Simulation summary

Y7Ir6Cl2 (space group I4/mmm) by r2SCAN+rVV10 → formation enthalpy -1.1 eV atom⁻¹
KTa3Te6 (space group R-3) by optB86b-vdW → formation enthalpy -0.4 eV atom⁻¹